Within DFT (LDA), ruthenium diselenide (#194) (remark: doubtful: it includes the strain energy of another functional's geometry) is found to have an energy difference ΔE vs. the pyrite-type (Pa-3) polymorph of 379.9 meV/atom.

ruthenium(IV) sulfide (#194) was studied in MACE-MPA-0 (machine-learned potential) (remark: doubtful: it includes the strain energy of another functional's geometry), where its energy difference ΔE vs. the pyrite-type (Pa-3) polymorph equals 355.1 meV/atom.

ZnSe2 (P-3m1) was studied in PET-MAD-S 1.6 (machine-learned potential) (remark: doubtful: it includes the strain energy of another functional's geometry), where its energy difference ΔE vs. the pyrite-type (Pa-3) polymorph equals 304.2 meV/atom.